Calculated properties

formula	symmetry	method	E(VB) − E(VB−1) [eV]
SrY2O4	Fd-3m	DFT (r2SCAN)	0.00
Ca3B2S6	C2/c	DFT (r2SCAN)	0.09
FrH2I	Pmmn	r2SCAN+rVV10	0.00
Bi2(SO4)3	C2/c	DFT (r2SCAN)	0.07
Li2TlBi3S6	C2/m	DFT (r2SCAN)	0.62
C9H21O4P	P63	r2SCAN+rVV10	0.00
SrIn2Se4	I422	r2SCAN+rVV10	0.05
C15H10N4O2	P-1	r2SCAN+rVV10	0.08
Tl2PrPmSe4	P2/m	r2SCAN+rVV10	0.77
C10H18Cl3N2O5Tb	P-1	r2SCAN+rVV10	0.00
Tl3BS3	P21/m	DFT (r2SCAN)	0.34
Hf2FePtBi2	I-42d	DFT (r2SCAN)	0.00
C5H3N3OS	C2/c	r2SCAN+rVV10	0.09
MgTe2O5	Pbcn	DFT (r2SCAN)	0.31
RbGeBrF2	P21/m	r2SCAN+rVV10	0.00
RbAg2Cd2Cl7	I4/mmm	r2SCAN+rVV10	0.00
C17H18OS2	Iba2	r2SCAN+rVV10	0.03
C9H8N2O2S	P21	r2SCAN+rVV10	0.00
Mg6GeO8	Fm-3m	DFT (r2SCAN)	0.00
TbHoO2(CN2)	P3m1	DFT (r2SCAN)	0.00
CaGeS2	P21/m	r2SCAN+rVV10	0.10
NaLi2PaS4	P2/m	DFT (r2SCAN)	0.17
Sr3Br5Cl	P2/m	r2SCAN+rVV10	0.10
Hg2CdO2(SO4)	P-1	DFT (r2SCAN)	0.41
Li2Cd3Br8	C2/m	r2SCAN+rVV10	0.00
C10H5Cl4NS2	P21	r2SCAN+rVV10	0.12
Zn2BeCl6	C2/c	r2SCAN+rVV10	0.00
C12OBr10	P-1	r2SCAN+rVV10	0.03
RbTlMgF6	Imma	DFT (r2SCAN)	0.00
CuPtIrS4	Imma	DFT (r2SCAN)	0.15
La6Ge3Se14	P3	r2SCAN+rVV10	0.74
C6H14O9	C2/c	r2SCAN+rVV10	0.00